First-principles data

crystal; system; theory; remark; isotropic hyperfine parameter a for ²⁷Al [MHz]; ²⁷Al dipolar hyperfine coupling b (A∥ = a_iso + 2b) [MHz]
w-AlN; Ti_Al-Li_Al, charge -2, spin 1/2, about Cs symmetry, nucleus: Al with 4 N at 1.85 to 1.90 Å, 3.21 Å from the atom with the most spin, mean of 2 alike; HSE06; the isotropic part lacks core polarization; 9.01; 0.86